V_Al near the Al₂O₃/Al₀.₂₅Ga₀.₇₅N(0001) interface, 4.1 Å into the Al₀.₂₅Ga₀.₇₅N from interface 2 (N-face (0001̄) Al₀.₂₅Ga₀.₇₅N against Al₂O₃), site bonded to 4 N by r2SCAN (remark: one site in one model; a metastable level in HSE06; a broken-symmetry spin state; the same calculation in HSE06 missed its lab check) → thermodynamic charge-state transition energy (+1/0) from the valence band top of Al₀.₂₅Ga₀.₇₅N 0.21 eV
•N≡Si2Ga dangling bond with an added F, near the interface of Si₃N₄ on polar-face Al₀.₂₅Ga₀.₇₅N, 1.1 Å on the a-Si₃N₄ side of interface 1, Al₀.₂₅Ga₀.₇₅N(0001) metal face by r2SCAN (remark: one site in one model; one charge is only metastable; the glass itself may hold the carrier; a lower structure may be missing; a nearby site is lower; a lower state of another sort isn't counted; the carrier is trapped on other atoms nearby; the same calculation in HSE06 missed its lab check) → thermodynamic charge-state transition energy (+1/0) from the valence band top of Al₀.₂₅Ga₀.₇₅N 0.50 eV
Ga dangling bond (backed by three N) with the Ga replaced by Ge, near the interface of SiO₂ on the polar faces of Al₀.₂₅Ga₀.₇₅N, in Al₀.₂₅Ga₀.₇₅N, 0.6 Å from the metal-polar Al₀.₂₅Ga₀.₇₅N(0001)/SiO₂ interface (no. 1) by HISS (remark: one site in one model; a metastable level in HSE06; includes a wider rearrangement of the stack; the carrier is trapped on other atoms nearby; the same calculation in HSE06 missed its lab check) → thermodynamic charge-state transition energy (0/-1) from the valence band top of Al₀.₂₅Ga₀.₇₅N 4.49 eV